When a neutral Ra-on-Hf antisite in RaHfO3 in Pm-3m (35-atom cell) is calculated with HSE06 hybrid DFT, the computed widest DOS gap near the Fermi level E$_F$ is 4.034 eV, the computed ε(lowest unoccupied) − ε(highest occupied) is 0.450 eV, the net spin magnetisation per cell is 2 μB and the largest single-site spin moment (m$_{max}$) is 0.341 μB.
When Ni substituting for Co (site 3 of 3) in RuCo5Al6 in Cmmm (5% Ni) is calculated with HSE06 hybrid DFT, the near-Fermi-level density of states (DOS, window half-width ≈ 0.4 eV) is 0.132 states/eV per atom.
When Al$_2$B$_2$PSbAs$_2$ in #1 is calculated with r2SCAN meta-GGA, the average distance between Sb and its 4 nearest neighbours is 2.442 Å.
We ran GGA-PBEsol on La3YSc4Pt8 in I4/mmm and found that its near-Fermi-level density of states (DOS, window half-width ≈ 0.4 eV) is 0.739 states/eV per atom.
We ran PET-OMAD-S+D3(BJ) (machine-learned potential) on ordered Hf$_{0.75}$Ti$_{0.25}$SSe in #8 and found that its bulk elastic modulus is 46 GPa.
We ran r2SCAN meta-GGA on Pt$_2$Pd$_4$Ge$_3$ in #38 and found that its bulk elastic modulus is 180 GPa.
We ran HSE06 hybrid DFT on SnInCuTe$_3$Se in #1 and found that its average distance between Se and its 3 nearest neighbours is 2.562 Å.
We ran DFT-LDA on ZnHgCdTe$_3$ (11$\bar{2}$0) in #156 (thickness t = 6.7 Å) and found that its electron affinity (EA) is 4.00 eV.